First-principles data

Q: What does DFT-PBEsol give for Hf₄ZrRh (P4/mmm, No. 123) (uniaxial ε_[001] = +1%, ε_⊥ = 0)?
A: The average DOS within approximately ±0.2 eV of the Fermi level is 1.019 states/eV per atom, the strain-induced change in total energy is 0.648 meV per atom and the stress along the uniaxial loading direction (positive for tension) is 1.389 GPa.

Task: estimate the rVV10 result for LaCoGe (P4/nmm, No. 129) (-2.25% (001) biaxial strain, out-of-plane dimension fixed).
Answer: average DOS within approximately ±0.2 eV of the Fermi level 0.598 states/eV per atom, spin polarization around the Fermi energy 35.02 %, largest local magnetic moment (spin contribution) 0.462 Bohr magnetons and half-trace of the in-plane stress tensor (compression negative) -4.275 GPa

Task: estimate the DFT-PBEsol result for PdIn2F5 (P4/mmm) (+2% biaxial strain in the (001) plane).
Answer: average DOS within approximately ±0.2 eV of the Fermi level 0.068 states/eV per atom, strain-induced change in total energy 0.745 meV per atom and half-trace of the in-plane stress tensor (compression negative) 0.787 GPa

Q: What does WC give for ordered ZnSe₀.₅Te₀.₅ (Pmmn, No. 59)?
A: The average DOS within approximately ±0.2 eV of the Fermi level is 0.343 states/eV per atom.

Q: What does LAK give for NiAuSn₈ (C222, No. 21) (-3% (001) biaxial strain, out-of-plane dimension fixed)?
A: The average DOS within approximately ±0.2 eV of the Fermi level is 0.326 states/eV per atom.

Task: estimate the DFT-HSE06 result for Y2Ni5Si2 (P4/mmm).
Answer: average DOS within approximately ±0.2 eV of the Fermi level 0.349 states/eV per atom, shear modulus (VRH average) 52.22 GPa, isotropic Young's modulus in the Voigt–Reuss–Hill (VRH) scheme 138.2 GPa, elastic stiffness c11 183.8 GPa, elastic stiffness c12 86.79 GPa and elastic stiffness c13 115.2 GPa

Task: estimate the DFT-PBEsol result for YPd2Sb (Fm-3m).
Answer: average DOS within approximately ±0.2 eV of the Fermi level 0.304 states/eV per atom, average electron speed at the Fermi level 5.665 10⁵ m/s, elastic stiffness c11 113.4 GPa, elastic stiffness c12 125.6 GPa and elastic stiffness c44 42.28 GPa

Q: What does MS-PBEl give for TiTaCu₅Pt (Pmm2, No. 25) (-2.4% (001) biaxial strain)?
A: The average DOS within approximately ±0.2 eV of the Fermi level is 0.640 states/eV per atom.